First-principles data

We ran LAK on r2SCAN geometries on a Ga atom (with a share of the trapped electrons; neighbours O at 1.84, 1.91 and 1.91 Å; nearest metal In at 2.64 Å; 1.71 Å from the defect) at an O vacancy holding one H (charge -1; as H on metal; the missing O was bonded to 1 In, 1 Ga and 1 Zn; nearest metals In at 1.6 Å, Ga at 1.7 Å, Zn at 2.5 Å, Zn at 2.7 Å and Ga at 3.7 Å) in amorphous-phase InGaZnO4 (remark: such values missed their lab check; a learned potential made the glass; metals trap two of the electrons, and in HSE06 such forms are almost never as stable as charge +1) and found that its ⁷¹Ga NMR quadrupolar coupling parameter C_Q is -14.2 MHz and its EFG tensor asymmetry is 0.62.